Calculations on polar orthorhombic (Pca21) ZrO2 with Ga on 6.25% of the cation sites and compensating vacancies on 1.56% of the O sites ((001) film at -3% biaxial strain, one quasi-random Zr30Ga2O63 cell, single domain, axis 1 the long one and 3 along the polarization as counted from fluorite) with LDA (remark: not checked against measurements) yield a piezoelectric constant e31 of 0.73 C/m2, a piezoelectric constant e32 of -2.13 C/m2, a piezoelectric constant e15 of 0.21 C/m2 and a piezoelectric constant e24 of 1.24 C/m2.
With PBEsol, we obtain for charge-compensated Y/Ti co-doped polar orthorhombic ZrO2 (Pca2_1) with Y on 6.25% and Ti on 3.12% of cation sites and vacancies on 1.56% of O sites (cell and ions relaxed to zero stress, single Zr29Y2TiO63 SQS cell, single-domain state, 1 along the long axis, 3 along P measured from the fluorite phase) (remark: not checked against measurements) a piezoelectric constant e31 of -1.46 C/m2, a piezoelectric constant e32 of -1.67 C/m2, a piezoelectric constant e15 of -0.17 C/m2 and a piezoelectric constant e24 of 0.80 C/m2.
With r²SCAN+rVV10, we obtain for Pca2₁ ZrO2 with 12.5% Lu on cation sites, compensated by vacancies on 3.12% of O sites (cell and ions relaxed to zero stress, single Zr28Lu4O62 SQS cell, single-domain state, 1 along the long axis, 3 along P measured from the fluorite phase) (remark: not checked against measurements) a piezoelectric constant e31 of 0.28 C/m2, a piezoelectric constant e32 of -1.41 C/m2, a piezoelectric constant e15 of 0.00 C/m2 and a piezoelectric constant e24 of 1.04 C/m2.
With LDA, we obtain for polar orthorhombic (Pca21) ZrO2 with Gd on 6.25% of the cation sites, Si on 3.12% of the cation sites and compensating vacancies on 1.56% of the O sites (stress-free, one quasi-random Zr29Gd2SiO63 cell, single domain, axis 1 the long one and 3 along the polarization as counted from fluorite) (remark: not checked against measurements) a piezoelectric constant e31 of -0.01 C/m2, a piezoelectric constant e32 of -1.24 C/m2, a piezoelectric constant e15 of 0.21 C/m2 and a piezoelectric constant e24 of 0.90 C/m2.
With PBEsol, we obtain for wurtzite GaN with Ca on 33.3% of the cation sites and Ta on 16.7% of the cation sites (stress-free, one quasi-random Ga24Ca16Ta8N48 cell, single domain) (remark: not checked against measurements) a piezoelectric constant e31 of -0.31 C/m2, a piezoelectric constant e15 of -0.29 C/m2 and an e31,eff of a substrate-clamped thin film of -1.14 C/m2.
Calculations on polar orthorhombic (Pca21) ZrO2 with Ga on 12.5% of the cation sites and F on 6.25% of the anion sites (stress-free, one quasi-random Zr28Ga4O60F4 cell, single domain, axis 1 the long one and 3 along the polarization as counted from fluorite) with r²SCAN+rVV10 (remark: not checked against measurements) yield a piezoelectric constant e31 of -2.12 C/m2, a piezoelectric constant e32 of -2.30 C/m2, a piezoelectric constant e15 of -0.17 C/m2 and a piezoelectric constant e24 of 0.85 C/m2.
With r2SCAN, we obtain for Pca2₁ Hf0.5Zr0.5O2 with 12.5% Sc on cation sites, compensated by vacancies on 3.12% of O sites ((111) thin film under 0% epitaxial strain, equal biaxial, one Hf14Zr14Sc4O62 SQS supercell, single-domain, Cartesian 1 along the longest lattice vector of the polar cell, 3 along +P with fluorite as the zero of polarization) (remark: not checked against measurements) a piezoelectric constant e31 of -0.13 C/m2, a piezoelectric constant e32 of -1.32 C/m2, a piezoelectric constant e15 of 0.01 C/m2 and a piezoelectric constant e24 of 0.75 C/m2.
Calculations on polar orthorhombic (Pca21) ZrO2 with Al on 18.8% of the cation sites and compensating vacancies on 4.69% of the O sites (stress-free, one quasi-random Zr26Al6O61 cell, single domain, axis 1 the long one and 3 along the polarization as counted from fluorite) with PBEsol (remark: not checked against measurements; the polar phase is strongly distorted) yield a piezoelectric constant e31 of -0.44 C/m2, a piezoelectric constant e32 of -1.44 C/m2, a piezoelectric constant e15 of 0.06 C/m2 and a piezoelectric constant e24 of 1.02 C/m2.
With LDA, we obtain for Pca2₁ ZrO2 with 12.5% Sb on cation sites, compensated by vacancies on 3.12% of O sites (cell and ions relaxed to zero stress, single Zr28Sb4O62 SQS cell, single-domain state, 1 along the long axis, 3 along P measured from the fluorite phase) (remark: not checked against measurements) a piezoelectric constant e31 of -1.24 C/m2, a piezoelectric constant e32 of -1.60 C/m2, a piezoelectric constant e15 of -0.35 C/m2 and a piezoelectric constant e24 of 0.81 C/m2.
Calculations on cation-codoped polar orthorhombic Hf0.5Zr0.5O2 containing Ge (6.25% of cation sites) and Ti (6.25% of cation sites) (cell and ions relaxed to zero stress, single Hf14Zr14Ge2Ti2O64 SQS cell, single-domain state, 1 along the long axis, 3 along P measured from the fluorite phase) with LDA (remark: not checked against measurements) yield a piezoelectric constant e31 of -2.51 C/m2, a piezoelectric constant e32 of -2.15 C/m2, a piezoelectric constant e15 of -0.35 C/m2 and a piezoelectric constant e24 of 0.93 C/m2.
With r²SCAN+rVV10, we obtain for polar orthorhombic (Pca21) ZrO2 with Mg on 9.38% of the cation sites and compensating vacancies on 4.69% of the O sites (stress-free, one quasi-random Zr29Mg3O61 cell, single domain, axis 1 the long one and 3 along the polarization as counted from fluorite) (remark: not checked against measurements; a more distorted form of the stress-free polar phase is lower) a piezoelectric constant e31 of 0.30 C/m2, a piezoelectric constant e32 of -1.02 C/m2, a piezoelectric constant e15 of 0.21 C/m2 and a piezoelectric constant e24 of 0.94 C/m2.
With r2SCAN, we obtain for Pca2₁ Hf0.5Zr0.5O2 with 25% Ce on the cation sites (cell and ions relaxed to zero stress, single Hf12Zr12Ce8O64 SQS cell, single-domain state, 1 along the long axis, 3 along P measured from the fluorite phase) (remark: not checked against measurements) a piezoelectric constant e31 of -1.10 C/m2, a piezoelectric constant e32 of -1.20 C/m2, a piezoelectric constant e15 of -0.13 C/m2 and a piezoelectric constant e24 of 0.69 C/m2.
With LDA, we obtain for Pca2₁ HfO2 with 6.25% Ce on the cation sites ((001) thin film under -3% epitaxial strain, equal biaxial, one Hf30Ce2O64 SQS supercell, single-domain, Cartesian 1 along the longest lattice vector of the polar cell, 3 along +P with fluorite as the zero of polarization) (remark: not checked against measurements) a piezoelectric constant e31 of -0.52 C/m2, a piezoelectric constant e32 of -1.50 C/m2, a piezoelectric constant e15 of 0.13 C/m2 and a piezoelectric constant e24 of 0.93 C/m2.
With r²SCAN+rVV10, we obtain for Pca2₁ Hf0.5Zr0.5O2 with 12.5% Y on cation sites, compensated by vacancies on 3.12% of O sites (cell and ions relaxed to zero stress, single Hf14Zr14Y4O62 SQS cell, single-domain state, 1 along the long axis, 3 along P measured from the fluorite phase) (remark: not checked against measurements) a piezoelectric constant e31 of 0.08 C/m2, a piezoelectric constant e32 of -1.13 C/m2, a piezoelectric constant e15 of 0.23 C/m2 and a piezoelectric constant e24 of 0.75 C/m2.
Calculations on polar orthorhombic (Pca21) HfO2 ((101) film at +3% biaxial strain, single domain, axis 1 the long one and 3 along the polarization as counted from fluorite) with r2SCAN (remark: not checked against measurements) yield a piezoelectric constant e31 of -5.99 C/m2, a piezoelectric constant e32 of -3.41 C/m2, a piezoelectric constant e15 of -0.88 C/m2 and a piezoelectric constant e24 of 0.52 C/m2.
With HSE06, we obtain for Pca2₁ Hf0.5Zr0.5O2 with 18.8% La on cation sites, compensated by vacancies on 4.69% of O sites (cell and ions relaxed to zero stress, single Hf13Zr13La6O61 SQS cell, single-domain state, 1 along the long axis, 3 along P measured from the fluorite phase) (remark: not checked against measurements; the polar phase is strongly distorted) a piezoelectric constant e31 of -0.93 C/m2, a piezoelectric constant e32 of -0.66 C/m2, a piezoelectric constant e15 of -0.24 C/m2 and a piezoelectric constant e24 of 0.54 C/m2.
With r2SCAN, we obtain for Pca2₁ ZrO2 with 6.25% Al on cation sites, compensated by vacancies on 1.56% of O sites ((111) thin film under -1% epitaxial strain, equal biaxial, one Zr30Al2O63 SQS supercell, single-domain, Cartesian 1 along the longest lattice vector of the polar cell, 3 along +P with fluorite as the zero of polarization) (remark: not checked against measurements; the polar phase is strongly distorted) a piezoelectric constant e31 of -0.49 C/m2, a piezoelectric constant e32 of -2.33 C/m2, a piezoelectric constant e15 of 0.06 C/m2 and a piezoelectric constant e24 of 1.09 C/m2.
Calculations on charge-compensated Gd/Sc co-doped polar orthorhombic Hf0.5Zr0.5O2 (Pca2_1) with Gd on 6.25% and Sc on 6.25% of cation sites and vacancies on 3.12% of O sites (cell and ions relaxed to zero stress, single Hf14Zr14Gd2Sc2O62 SQS cell, single-domain state, 1 along the long axis, 3 along P measured from the fluorite phase) with r²SCAN+rVV10 (remark: not checked against measurements; the polar phase is strongly distorted) yield a piezoelectric constant e31 of 0.78 C/m2, a piezoelectric constant e32 of -0.48 C/m2, a piezoelectric constant e15 of 0.33 C/m2 and a piezoelectric constant e24 of 0.97 C/m2.
Calculations on Zn0.67Mg0.33O (wurtzite), Sn content 2.08% of cation sites, compensating cation vacancies 2.08% of cation sites (fully relaxed, single Zn30Mg16SnO48 SQS, single domain) with LDA (remark: not checked against measurements; linear only in small strains) yield a piezoelectric constant e31 of -0.52 C/m2, a piezoelectric constant e15 of -0.44 C/m2 and an e31,eff of a substrate-clamped thin film of -3.52 C/m2.
With r2SCAN, we obtain for polar orthorhombic (Pca21) ZrO2 with Gd on 6.25% of the cation sites and compensating vacancies on 1.56% of the O sites ((001) film at -3% biaxial strain, one quasi-random Zr30Gd2O63 cell, single domain, axis 1 the long one and 3 along the polarization as counted from fluorite) (remark: not checked against measurements) a piezoelectric constant e31 of 1.81 C/m2, a piezoelectric constant e32 of -2.09 C/m2, a piezoelectric constant e15 of 0.29 C/m2 and a piezoelectric constant e24 of 1.36 C/m2.
Calculations on wurtzite GaN containing 33.3 at.% lanthanum relative to total cations ((0001) film, +2% biaxial strain, one Ga32La16N48 SQS, single-domain) with LDA (remark: not checked against measurements) yield a piezoelectric constant e31 of -0.92 C/m2, a piezoelectric constant e15 of -0.64 C/m2 and an e31,eff of a substrate-clamped thin film of -1.67 C/m2.
Calculations on Pca2₁ Hf0.5Zr0.5O2 with 3.12% Be on cation sites, compensated by vacancies on 1.56% of O sites ((001) thin film under -2% epitaxial strain, equal biaxial, one Zr16Hf15BeO63 SQS supercell, single-domain, Cartesian 1 along the longest lattice vector of the polar cell, 3 along +P with fluorite as the zero of polarization) with PBEsol (remark: not checked against measurements) yield a piezoelectric constant e31 of -0.80 C/m2, a piezoelectric constant e32 of -1.73 C/m2, a piezoelectric constant e15 of -0.06 C/m2 and a piezoelectric constant e24 of 0.84 C/m2.
Calculations on Pca2₁ HfO2 with 6.25% Y on cation sites, compensated by vacancies on 1.56% of O sites ((111) thin film under +3% epitaxial strain, equal biaxial, one Hf30Y2O63 SQS supercell, single-domain, Cartesian 1 along the longest lattice vector of the polar cell, 3 along +P with fluorite as the zero of polarization) with r2SCAN (remark: not checked against measurements) yield a piezoelectric constant e31 of -5.83 C/m2, a piezoelectric constant e32 of -3.40 C/m2, a piezoelectric constant e15 of -0.75 C/m2 and a piezoelectric constant e24 of 0.58 C/m2.
With LDA, we obtain for Pca2₁ ZrO2 with 18.8% Gd on cation sites, compensated by vacancies on 4.69% of O sites (cell and ions relaxed to zero stress, single Zr26Gd6O61 SQS cell, single-domain state, 1 along the long axis, 3 along P measured from the fluorite phase) (remark: not checked against measurements; the polar phase is strongly distorted; a more distorted form of the stress-free polar phase is lower; linear only in small strains) a piezoelectric constant e31 of 2.62 C/m2, a piezoelectric constant e32 of 0.25 C/m2, a piezoelectric constant e15 of 0.29 C/m2 and a piezoelectric constant e24 of 0.94 C/m2.